First-principles data

Crystal & Symmetry & Method & Remark & Atomic volume [Å3/atom] \\
\hline
Sr2Ca2Pt2Pd intermetallic & #160 & DFT-PBEsol & - & 25.3 \\
Rb2NbO3F & #107 & r²SCAN+D3(BJ) & - & 16.3 \\
HfRhZn2 intermetallic & #35 & PET-MAD-S 1.6 (machine-learned potential) & doubtful: it relaxed to a cell whose proportions differ from the given one's by over 8% & 15.9 \\
RhAuSn2 & P-3m1 & DFT-PBEsol & - & 20.3 \\